First-principles data

crystal	space group	theory	(ρλ)_max (worst transport axis) [×10⁻¹⁶ Ω m²]
TiTa3Mn2	P4/mmm, No. 123	r2SCAN meta-GGA	22.6